{"formula": "Pd6NiIn5", "sg": "Immm", "case": "(001) surface, 6.5 Å film", "xc": "PET-OMat-S (machine-learned potential)", "specific surface energy [J m⁻²]": 0.69}
{"formula": "NbNiSn", "sg": "F-43m", "case": "(110) surface, 6.3 Å film", "xc": "MACE-MPA-0 (machine-learned potential)", "specific surface energy [J m⁻²]": 1.62}
{"formula": "K₂RbP(110) surface", "sg": "Fm3̄m, #225", "case": "t_film = 11.2 Å", "xc": "MS1", "remark": "doubtful: it includes the strain energy of another functional's geometry", "specific surface energy [J m⁻²]": 0.27}
{"formula": "Ag₂Au₆Ge(010) surface", "sg": "Cmmm, #65", "case": "t_film = 7.0 Å", "xc": "HISS", "remark": "doubtful: it includes the strain energy of another functional's geometry", "specific surface energy [J m⁻²]": 0.97}
{"formula": "In₄SbSe₃(100) surface", "sg": "I4/mmm, #139", "case": "t_film = 11.8 Å", "xc": "HSE06 hybrid DFT", "remark": "doubtful: it includes the strain energy of another functional's geometry", "specific surface energy [J m⁻²]": 0.23}
{"formula": "Ru₃Nb₂Ti(110) surface", "sg": "P4/mmm, #123", "case": "t_film = 8.6 Å", "xc": "PET-MAD-S 1.6 (machine-learned potential)", "specific surface energy [J m⁻²]": 2.34}
{"formula": "Ir₂MnHf(110) surface", "sg": "Fm3̄m, #225", "case": "t_film = 6.7 Å", "xc": "PBEsol+SOC", "remark": "doubtful: it includes the strain energy of another functional's geometry", "specific surface energy [J m⁻²]": 2.24}
{"formula": "CuFrF₃(100) surface", "sg": "I4/mcm, #140", "case": "t_film = 9.9 Å", "xc": "r2SCAN meta-GGA", "specific surface energy [J m⁻²]": 0.24}
{"formula": "AuPd₂Si₄(112̄0) surface", "sg": "R3̄m, #166", "case": "t_film = 9.7 Å", "xc": "HSE06 hybrid DFT", "remark": "doubtful: it includes the strain energy of another functional's geometry", "specific surface energy [J m⁻²]": 0.83}
{"formula": "PbSrSe₂(110) surface", "sg": "P4/mmm, #123", "case": "t_film = 15.4 Å", "xc": "DFT-LDA", "remark": "doubtful: it includes the strain energy of another functional's geometry", "specific surface energy [J m⁻²]": 0.30}
{"formula": "Al₃ZnSc₂(101̄0) surface", "sg": "P6₃/mmc, #194", "case": "t_film = 9.2 Å", "xc": "r²SCAN+rVV10", "specific surface energy [J m⁻²]": 1.59}
{"formula": "LaCaPTe(112̄0) surface", "sg": "R3m, #160", "case": "t_film = 15.1 Å", "xc": "DFT-LDA", "remark": "doubtful: it includes the strain energy of another functional's geometry", "specific surface energy [J m⁻²]": 1.04}
{"formula": "NiPt₂(001) surface", "sg": "I4/mmm, #139", "case": "t_film = 16.5 Å", "xc": "r2SCAN meta-GGA", "specific surface energy [J m⁻²]": 1.82}
{"formula": "Cu₄Ag₅(101̄0) surface", "sg": "P3̄m1, #164", "case": "t_film = 9.6 Å", "xc": "SevenNet-0 (machine-learned potential)", "specific surface energy [J m⁻²]": 0.83}
{"formula": "Ag₂ThNa₂Se₄(001) surface", "sg": "C2/m, #12", "case": "t_film = 13.9 Å", "xc": "HSE06 hybrid DFT", "specific surface energy [J m⁻²]": 0.17}
{"formula": "MgBaSi(010) surface", "sg": "Pnma, #62", "case": "t_film = 4.8 Å", "xc": "GGA-PBEsol", "specific surface energy [J m⁻²]": 0.66}